First-principles data

formula; space group; case; theory; remark; formation energy [eV/atom]
Sc3HfO6; P2_1/m; -; DFT (PBEsol); -; -3.47
CoNi2Si3; P21/m; -; PET-OMat-S (machine-learned potential); -; -0.46
NbW6CN6; P3m1; -; BEEF-vdW; doubtful: it includes the strain energy of another functional's geometry; -0.20
Sc2Pd2Pb; P4/mbm; -; PET-OMat-S (machine-learned potential); -; -0.77
VIr5; Cmmm; -; PET-MAD-S 1.6 (machine-learned potential); -; -0.33
NbMnAs; P-62m; -; hybrid DFT (HSE06); "not the ground state; doubtful: it includes the strain energy of another functional's geometry"; -0.34
Y2Pt2In3; C2/m; -; hybrid DFT (HSE06); doubtful: it includes the strain energy of another functional's geometry; -0.95
InGa2N2As; P3m1; -; DFT (r2SCAN); -; -0.19
TaWMo2Ge4Si4; Imm2; -; PET-OMAD-S (machine-learned potential); -; -0.34
Sc4Zr5; I4/mmm; -; DFT (LDA); doubtful: it includes the strain energy of another functional's geometry; 0.05
W2Mo3S6Se4; Cm; isolated sheet, number of layers: 1; optB88-vdW; doubtful: it includes the strain energy of another functional's geometry; -0.79
SrLaTeSe; R3m; -; hybrid DFT (HSE06); doubtful: it includes the strain energy of another functional's geometry; -2.00
PdZrAs2; P4/nmm; -; r2SCAN+D3(BJ); -; -0.85
Li4Al2Ga2Te5Se3; P1; -; PET-OMat-S (machine-learned potential); -; -0.80
TaMoWAl; I4/mmm; -; hybrid DFT (HSE06); -; -0.01
Ru2RhCo2Al5; Pm; -; PET-OMat-S (machine-learned potential); -; -0.73
Sc4Pb5Ge3; Cm; -; DFT (PBEsol); -; -0.34
PbZnSeTe; P3m1; -; PET-OMat-S+D3(BJ) (machine-learned potential); -; -0.25
CaMgAg2Au3; C2; -; PET-OMAD-S (machine-learned potential); -; -0.44
HfZrTiPtS8; P2/m; -; r2SCAN+rVV10; -; -1.40
RhCu8; I4/mmm; -; DFT (r2SCAN); -; 0.01
AgZn2GaS2Se2; Cm; -; hybrid DFT (HSE06); -; -0.70
V4ZnAlC2; P-6m2; -; hybrid DFT (HSE06); doubtful: it includes the strain energy of another functional's geometry; -0.55
MgIn8; I4/mmm; -; BEEF-vdW; -; 0.00
MgTbNi; Cmcm; -; DFT (r2SCAN); -; -0.25
Cu3AgAl4O8; R-3m; -; DFT (r2SCAN); -; -2.25
VPtB; Cmcm; -; hybrid DFT (HSE06); doubtful: it includes the strain energy of another functional's geometry; -0.72
Ti8CdCu3; C2/m; -; optB88-vdW; doubtful: it includes the strain energy of another functional's geometry; -0.08
Cs2CuAuCl6; I4/mmm; -; PBEsol+D3(BJ); -; -1.35
HfTe4; P4/mcc; -; r2SCAN-L; -; -0.55
double perovskite La2NiPtO6; -; -; r2SCAN+rVV10; doubtful: it includes the strain energy of another functional's geometry; -2.44
SrMgPd; Pnma; -; hybrid DFT (HSE06); doubtful: it includes the strain energy of another functional's geometry; -0.61